Computed values

r²SCAN+rVV10 gives a shorted TiN/PbTiO3/TiN ferroelectric capacitor (tetragonal P4mm film, all layers (001)-oriented) (16 cation planes thick, ending in TiO2 below and PbO above, rock-salt TiN strained to fit the film, abrupt single-domain model, polarized away from the top interface, at the interface that the polarization points toward) (remark: not checked against measurements; the electrode is strained by up to 8.1%) an areal density of contacts from the film's Ti to the electrode's Ti of 26.6 per nm², a shortest length of contacts from the film's Ti to the electrode's Ti of 2.75 Å and a mean length of contacts from the film's Ti to the electrode's Ti of 2.76 Å.